Computed values

Formula	Space group	System	Method	Result
Sn3SSe5	#156	point defect I(S), 1 in 4	PBE+D3(BJ)	cell parameter a 3.826 angstrom; unit-cell parameter c 18.38 angstrom; average of the 3 shortest interatomic distances from the doping site 3.050 angstrom; volumetric strain based on volume per atom 2.689 %
ordered Ga0.5In0.5As0.5Sb0.5	#25	-	PBEsol	cell parameter a 4.287 angstrom; b-axis lattice constant 4.326 angstrom; unit-cell parameter c 6.124 angstrom
Ag3Mg	#65	point defect Al(Mg), 1 in 8	PBE	cell parameter a 5.880 angstrom; b-axis lattice constant 8.071 angstrom; unit-cell parameter c 3.036 angstrom; average of the 12 shortest interatomic distances from the doping site 2.916 angstrom; volumetric strain based on volume per atom -0.673 %
SnSi2O6	C2	-	PBEsol	cell parameter a 9.198 angstrom; b-axis lattice constant 4.871 angstrom; unit-cell parameter c 5.687 angstrom